Simulation summary

formula & space group & theory & result \\
\hline
Mg1 P1 Y2 & R3̄m & r²SCAN+rVV10 & imaginary dielectric function ε2 (interband only) at 0.5 eV 41; imaginary dielectric function ε2 (interband only) at 0.75 eV 38; imaginary dielectric function ε2 (interband only) at 1 eV 36; imaginary dielectric function ε2 (interband only) at 1.25 eV 13; imaginary dielectric function ε2 (interband only) at 1.5 eV 6.2; imaginary dielectric function ε2 (interband only) at 2 eV 8.4 \\
Ag1 S4 Ti2 & Fd3̄m & r2SCAN & imaginary dielectric function ε2 (interband only) at 3 eV 7.4; imaginary dielectric function ε2 (interband only) at 5 eV 9.5 \\
Ag3 Au3 In1 & P6₃/m & r2SCAN & imaginary dielectric function ε2 (interband only) at 3 eV 6.0; imaginary dielectric function ε2 (interband only) at 5 eV 4.1 \\
Ca2 Cu1 Rh1 Sn4 & Amm2 & r2SCAN & imaginary dielectric function ε2 (interband only) at 0.5 eV 45; imaginary dielectric function ε2 (interband only) at 0.75 eV 30; imaginary dielectric function ε2 (interband only) at 1 eV 27; imaginary dielectric function ε2 (interband only) at 1.25 eV 22; imaginary dielectric function ε2 (interband only) at 1.5 eV 19; imaginary dielectric function ε2 (interband only) at 2 eV 16 \\
Mo1 Nb6 Ru1 & Pm3̄ & r2SCAN & imaginary dielectric function ε2 (interband only) at 0.5 eV 135; imaginary dielectric function ε2 (interband only) at 0.75 eV 92; imaginary dielectric function ε2 (interband only) at 1 eV 62; imaginary dielectric function ε2 (interband only) at 1.25 eV 48; imaginary dielectric function ε2 (interband only) at 1.5 eV 43; imaginary dielectric function ε2 (interband only) at 2 eV 41 \\
Cu9 Mg2 Pr1 & P6₃/mmc & r2SCAN & imaginary dielectric function ε2 (interband only) at 3 eV 8.5; imaginary dielectric function ε2 (interband only) at 5 eV 6.1 \\
Ge6 In1 Se8 & R3̄ & r²SCAN+rVV10 & imaginary dielectric function ε2 (interband only) at 0.5 eV 8.9; imaginary dielectric function ε2 (interband only) at 0.75 eV 1.4; imaginary dielectric function ε2 (interband only) at 1 eV 2.6; imaginary dielectric function ε2 (interband only) at 1.25 eV 3.0; imaginary dielectric function ε2 (interband only) at 1.5 eV 2.7; imaginary dielectric function ε2 (interband only) at 2 eV 8.4 \\
Al2 La1 Ni2 & P4/nmm & r2SCAN & imaginary dielectric function ε2 (interband only) at 3 eV 9.3; imaginary dielectric function ε2 (interband only) at 5 eV 7.2 \\